crystal  symmetry  system  method  remark  result
gas-phase dissociation MoO2Cl(NMe2)⁺ → MoO2Cl + NMe2⁺  -  -  ωB97M-V//ωB97X-D3(BJ)  not checked against measurements; a ground state's spin is unsure; the ion is taken intact, though it has a lower isomer  ΔE of dissociation at 0 K 3.29 eV
niobium–rhodium neutral-atom pair in isolation  -  lowest electronic state found, head-on collision, by centre-of-mass energy  scalar-relativistic MP2  not checked against measurements  turning-point distance for a collision energy of 100 eV 1.112 Å; turning-point distance for a collision energy of 300 eV 0.904 Å; turning-point distance for a collision energy of 1000 eV 0.679 Å; turning-point distance for a collision energy of 3000 eV 0.4812 Å
SiHCl* → SiH* + Cl* on Mo(111)  -  -  harmonic transition-state theory on optB88-vdW//rev-vdW-DF2  the same calculation in rev-vdW-DF2 missed its lab check on barriers; no saddle, as the path falls straight to the products; a reactant or product has no intact minimum  lg(k_rev/s⁻¹) at 300 °C, site-normalised, unit coverages -1.3
gaseous Co(CO)(NO)  -  name: carbonyl(nitrosyl)cobalt  ωB97X-D3(BJ)  -  Hirshfeld charge of the cobalt atom 0.22 e; Hirshfeld partial charge on the carbonyl (CO) ligand -0.01 e; Hirshfeld charge on the nitrosyl ligand -0.21 e
inward diffusion of O at the Si-terminated TaSi2(10-12) surface  -  1.0 O atoms/nm², from its most stable site up to 2.15 Å deep to that 2.15 to 4.3 Å deep  BEEF-vdW + harmonic transition-state theory on rescaled rev-vdW-DF2 geometries and vibrations  not checked against measurements  log10 of the rate coefficient in 1/s at 200 °C 4.2; log10 of the rate coefficient in 1/s at 300 °C 5.7; log10 of the rate coefficient in 1/s at 400 °C 6.7
Ti(NH₃)Br₂(ads) → Ti(NH₃)Br(ads) + Br(ads) on TiN(100) with mixed N/Ti termination  -  -  harmonic transition-state theory on r2SCAN+rVV10//rev-vdW-DF2  the same calculation in rev-vdW-DF2 missed its lab check on barriers  log10 k_fwd (s⁻¹) at 200 °C 3.9; log10 k_fwd (s⁻¹) at 300 °C 5.7; log10 k_fwd (s⁻¹) at 400 °C 6.8
a-InZnO (In:Zn = 1:3)  -  H atom (neighbours Zn at 1.68 Å (which has 3 O), Zn at 1.72 Å (3 O); nearest O at 2.74 and 2.90 Å) at an O vacancy holding one H (charge +1; as H on metal; the missing O was bonded to 1 In and 3 Zn; nearest metals Zn at 2.0 Å, Zn at 2.0 Å, In at 2.4 Å, Zn at 2.4 Å and Zn at 3.2 Å)  r2SCAN meta-GGA  such values missed their lab check, which had only other elements; a learned potential made the glass  ²H quadrupolar coupling constant (C_Q) 0.049 MHz; electric-field-gradient (EFG) asymmetry η 0.60
clean Si(001)-2×1  -  reaction NH3(g) → NH2* + H* (dissociative adsorption; NH2 goes to the Si atom and H to the Ge atom) at neighbouring atoms of two dimers in one row (bare Si and bare Ge), 2.36 nm² cell  r2SCAN+rVV10  -  transition-state interatomic distance of the N–Si bond made in the reaction 1.82 Å; transition-state interatomic distance of the H–Ge bond made in the reaction 1.74 Å; transition-state interatomic distance of the N–H bond broken in the reaction 1.58 Å; νi(TS), lower bound 1065 cm-1
(001) SrTiO₃/CaHfO₃ perovskite SL  -  1 and 1 cation planes in turn, stress-free, space group Pc, pseudocubic axes a ≤ b  DFT-LDA  not checked against measurements; omits the quantum motion that keeps real SrTiO3 non-polar  average polar displacement of Ti along a 0.099 Å; site-averaged Ti polar displacement δb 0.099 Å; mean Ti polar displacement ⟨uc⟩ 0.081 Å
polar orthorhombic (Pca21) Hf0.5Zr0.5O2 with Y on 12.5% of the cation sites and compensating vacancies on 3.12% of the O sites  -  (111) film at +2% biaxial strain, one quasi-random Hf14Zr14Y4O62 cell  r2SCAN+rVV10  the polar phase is strongly distorted  O effective coordination number 3.3; average bond length lav of O 2.155 Å
silicon (Si)  -  interstitial Na diffusion, path: the lowest for long-range travel, charge +1  HSE06 hybrid DFT  -  migration barrier 1.19 eV
β-silicon nitride  No. 176  N-site P, charge -1, spin 1/2, on the N site with 3 Si at a mean 1.74 Å, about C1 symmetry, nucleus: Si with 4 N at 1.70 to 1.74 Å, 3.19 Å from the atom with the most spin  PBEsol on HSE06 geometries  this charge is never the stable one  Voronoi atomic spin population ρ 0.034 electrons
gas-phase oxidative addition Cu(hfac) + Si2H6 → Cu(SiH3)2(hfac)  -  hfac: hexafluoroacetylacetonate  transition-state theory with Eckart tunneling on ωB97M-V//ωB97X-D3(BJ)  this method missed its lab check on rates; in ωB97M-V at 300 °C it's limited by collisions, so only an upper bound; overstated, as the saddle lies below the reactants; may be far slower at low pressure  log10 of the bimolecular rate constant in cm³/(molecule·s) at 100 °C (high-pressure limit) -9.5; log10 of the bimolecular rate constant in cm³/(molecule·s) at 200 °C (high-pressure limit) -9.5; log10 of the bimolecular rate constant in cm³/(molecule·s) at 300 °C (high-pressure limit) -9.4; log10 of the bimolecular rate constant in cm³/(molecule·s) at 400 °C (high-pressure limit) -9.5
gallium nitride (GaN)  -  N-on-Ga antisite defect, net spin 0 μB at charge 0 and 1 μB at charge -1, in a metastable form at charge 0  DD-r2SCAN  -  mass-weighted structural difference ΔQ = (Σ mi ΔR_i²)^½ between charge states 0 and -1 2.60 amu^½ Å; largest atomic displacement between the 0 and -1 charge states 0.35 Å
free-standing (-111) slab of monoclinic (P21/c) HfO₂ with 5 cation layers  -  with 5 H2O taken up on each face per 44 Å² cell  r2SCAN+rVV10  not checked against measurements  average surface M–O_3c bond length 2.12 Å; average Bader charge of surface O_3c -1.32 e; average surface M–O_4c bond length 2.18 Å; average Bader charge of surface O_4c -1.35 e; mean cation–OH bond distance for 1-fold coordinated OH at the surface 2.12 Å; mean net Bader charge of OH attached to 1 cation at the surface -0.69 e
Hf(HBr)NBr adsorbed on the Hf/N termination of HfN(100)  -  -  rev-vdW-DF2  the program warned about an electronic state  d(Hf_ads–N_surf), shortest 2.17 Å; shortest bond between an Hf atom of the adsorbate and an Hf atom of the surface 3.00 Å; d(Br_ads–Hf_surf), shortest 2.83 Å; d(N_ads–Hf_surf), shortest 2.00 Å; r_max(Hf–Br), adsorbate-internal bonds 2.67 Å; Br-H bond length of the adsorbed species 1.67 Å
cesium–gold neutral-atom pair in isolation  -  lowest electronic state found, relative to the separate atoms  scalar-relativistic LDA  not checked against measurements  interatomic potential energy U(r) at r = 0.4 Å 9085.0 eV; interatomic potential energy U(r) at r = 0.45 Å 6356.6 eV; interatomic potential energy U(r) at r = 0.5 Å 4603.7 eV; interatomic potential energy U(r) at r = 0.6 Å 2568.3 eV; interatomic potential energy U(r) at r = 0.7 Å 1484.3 eV; interatomic potential energy U(r) at r = 0.8 Å 897.0 eV
an interstitial O2 molecule in amorphous In-Zn oxide (In:Zn = 1:2)  -  -  r2SCAN meta-GGA  a learned potential made the glass; not checked against measurements, and a related check on crystals missed  standard deviation over sites beside voids of the effective correlation energy U 0.40 eV
V_N–Si_B pair in isolated 1L h-BN  -  -  r2SCAN+rVV10 with spin–orbit coupling  the conduction band edge is a weakly bound state; such values missed their lab check  trap depth Ec − Et (2+/1+) 6.79 eV; trap depth Ec − Et (1+/0) 4.58 eV; trap depth Ec − Et (0/1−) 0.95 eV
gaseous SnH2(iPr)  -  name: dihydrido(isopropyl)tin  ωB97M-V//ωB97X-D3(BJ)  -  E(cation, optimized) − E(cation, neutral geometry) -0.76 eV; energy of the relaxed anion relative to the anion at the neutral geometry -0.54 eV
zinc oxide (ZnO)  -  Zn-site Y, charge +1, atom: O with 3 Zn at 2.00 Å and 1 Y at 2.15 Å, 2.2 Å from the defect  HSE06 ΔSCF on r2SCAN geometries  such values missed their lab check  EB(O 1s) − EB(O 1s, perfect crystal) 0.60 eV
gaseous TiOCl2  -  name: dichlorooxotitanium  ωB97M-V//ωB97X-D3(BJ)  -  Cl(3p) character of the hole left by vertical ionisation 79 %; O(2p) character of the hole left by vertical ionisation 20 %; RMS radius of the vertically ionized orbital 2.3 Å
Ge in place of one Si atom 0.6 Å below the Ni-terminated δ-Ni2Si(100) surface  -  axes b < a < c  r2SCAN+rVV10 on rescaled rev-vdW-DF2 geometries  the same calculation in rev-vdW-DF2 missed its lab check on pure metals  seg. energy (ref. like site at depth 3.5 Å, negative favors this site) -0.56 eV
elementary step MoO(NH₂)Cl₄* → MoO(NH)Cl₄* + H* on β-Mo₂N(001) (Mo/N termination)  -  -  rev-vdW-DF2  this method puts whole depositions too far uphill  reaction energy relative to isolated adsorbed species, without coadsorbate interactions 0.16 eV
interstitial N at the Σ3 (112)[1-10] symmetric tilt grain boundary in CsCl-type RuAl  -  4.59 solute atoms per nm²  PBEsol + Landauer transport  the same calculation in r2SCAN missed its lab check on pure metals' clean boundaries  added area-specific resistance vs. the undoped boundary 1.26 fΩ m²; Sharvin-corrected specific resistance 1.88 fΩ m²; mean probability of electron backscattering at the interface 72.0 %; ballistic Landauer conductance per unit area 0.3829 ×10¹⁵ S/m²
GeSi₃  No. 115  Si-site Ir, an ordered alloy, on the 1c site with 4 Si neighbours at a mean 2.36 Å  DD-RSH-CAM  a charge may not be stable; this method missed its lab check on levels  zero-phonon energy for hole capture at a centre of charge 0 0.46 eV
clean (111) facet of Pt  -  reaction HfCl4 → HfCl3* + Cl* at a full inhibitor layer of bis(dimethylamino)dimethylsilane (bound by SiMe2(NMe2)2 → SiC6H17N2* + ½ H2; 1.2 per nm²), less one molecule per cell,, 1.67 nm² cell, gas at 10 Pa  transition-state theory on r2SCAN+rVV10  not checked against measurements; an unconfirmed saddle; with estimated vibrations  Arrhenius activation energy of the reaction from the adsorbed state at 250 °C 0.50 eV; log10 of the attempt frequency for reaction from the adsorbed state in s⁻¹ at 250 °C 13.1; log10 k_fwd (k_fwd in s⁻¹, adsorbed reactant) at 250 °C 8.3; log10 of the rate constant of the reverse reaction in s⁻¹ at 250 °C 9.2; log10 of the one-way (forward) rate per site in s⁻¹ at 250 °C, with no reverse reaction 4.1
monoclinic zirconia  -  O-site S, on the O site with 3 Zr neighbours at a mean 2.09 Å, net spin 1 μB at charge +3 and 0 μB at charge +2, in a metastable form at charge +2  HSE06 + one-dimensional multiphonon theory  it has rearranged away from the named sites; one charge is never the lowest (negative U); the host also self-traps holes; the repulsion is overstated; such values missed their lab check badly, and real capture can be far faster  direct MPE hole capture cross section at 300 K (initial charge +2) 2e-19 cm²; direct MPE hole capture cross section at 150 K (initial charge +2) 9.2e-21 cm²; direct MPE hole capture cross section at 450 K (initial charge +2) 7.9e-19 cm²; Cp (300 K, direct multiphonon capture, defect charge q = +2 before capture) 1.3e-12 cm³/s; Ea of the hole-capture cross-section σp(T) around 300 K (initial charge state q = +2) 0.10 eV
solid Al2(C8H20N3)H5 (C8H20N3 has SMILES CN(C)CC[N-]CCN(C)C)  -  molecular crystal, space group P212121, 4 formula units per primitive cell  rev-vdW-DF2  -  volumetric mass density 1.074 g/cm³; shortest lattice parameter 6.164 Å; intermediate lattice parameter 12.646 Å; lattice constant along the longest cell axis 17.230 Å
Al₂O₃ on InGaZn₄O₇ (both amorphous)  -  C on O's site with added H (charge 0; spin moment 1 μB; 1.4 Å into the amorphous InGaZn4O7 from the interface; nearest its centre are C at 1.5 Å, H at 1.5 Å and O at 1.7 Å) in a stack  PBEsol on HSE06 geometries  atoms' shifts narrowly missed their lab check; one small model of the interface; includes a wider rearrangement of the stack; a lower structure may be missing  defect-induced O 1s BE shift without final-state effects (one atom 2.7 Å from the defect center, higher signed value of the 2 site types there) 0.03 eV; defect-induced initial-state O 1s core-level shift for one atom 3.0 Å from the defect center 0.44 eV; defect-induced initial-state Ga 2p core-level shift for one atom 3.0 Å from the defect center 0.40 eV; defect-induced Al 2p XPS binding energy shift in the initial-state approximation for the one atom of the lower-valued of 2 types located 3.2 Å from the center of the defect -0.11 eV; defect-induced Al 2p BE shift without final-state effects (one atom 3.2 Å from the defect center, higher signed value of the 2 site types there) 0.60 eV; defect-induced initial-state Zn 2p core-level shift for one atom 3.3 Å from the defect center 0.68 eV
aqueous [WO₂(C₆H₆O₇)(OH)]⁻ ion  -  distorted octahedral, singlet, ligand bound by 1 alcohol O and 2 carboxyl O, protonated at carboxyl O ×2; ligand, in any protonation state: citrate  B3LYP-D4/C-PCM with no outer waters  -  length of the O–H bond to the most positive H atom 0.978 Å; vibrational ZPE 394.2 kJ mol⁻¹; coordination number of tungsten 6
a-GaZnO (Ga:Zn = 5:1)  -  O atom (bonded to 3 Ga; 3.48 Å from the defect) at an O vacancy (charge +2; the missing O was bonded to 1 Ga and 2 Zn; nearest metals Ga at 2.3 Å, Zn at 2.9 Å, Ga at 2.9 Å, Zn at 2.9 Å and Ga at 3.3 Å)  r2SCAN meta-GGA  such values missed their lab check; a learned potential made the glass  ¹⁷O C_Q 5.48 MHz; electric-field-gradient (EFG) asymmetry η 0.89